DFT results

a-InGaZnO₄ cooled at a rate of 3 × 10¹² K/s, O atom (bonded to 1 Ga and 2 Zn; 2.75 Å from the defect) at interstitial H (charge -1; as a hydroxyl; nearest metals Ga at 2.4 Å, In at 2.4 Å, Zn at 2.4 Å, In at 2.7 Å and Ga at 3.4 Å) by LAK on r²SCAN geometries (remark: such values missed their lab check; a learned potential made the glass; metals trap two of the electrons, and in HSE06 such forms are almost never as stable as charge +1; includes a lasting rearrangement of the glass) => quadrupole coupling C_Q of ¹⁷O 4.38 MHz